DFT results

Crystal & Space group & Method & net magnetization [μB/atom] \\
\hline
Ti$_6$CN$_2$ & P4$_2$/mnm, no. 136 & DFT-r2SCAN & 0.00 \\
LuAM (Lu$_4$Al$_2$O$_9$) & P2$_1$/c, no. 14 & DFT-HSE06 & 0.00 \\
B3 calcium telluride & - & r²SCAN+rVV10 & 0.00 \\
α-zirconium sulfate & - & r²SCAN+rVV10 & 0.00 \\
Ca2CdAs2 & Cmc21 & HSE06+D3 & 0.00 \\
CuTl$_2$AsO$_4$ & P2$_1$, no. 4 & DFT-r2SCAN & 0.00 \\
CoIn2Si2 & C2/m & DFT-r2SCAN & 0.00 \\
Ti2NbO6 & P-31m & r²SCAN+rVV10 & 0.11 \\
PZT 60/40 (Pb$_5$Zr$_3$Ti$_2$O$_{15}$) & Cm, no. 8 & r²SCANh & 0.00 \\
Al$_2$GeTe & I$\bar{4}$2d, no. 122 & r²SCAN+rVV10 & 0.00 \\
Hf2N & Pnnm & r²SCAN+rVV10 & 0.00 \\
Sb$_2$AsSe$_2$ & C2/m, no. 12 & r²SCAN+rVV10 & 0.00 \\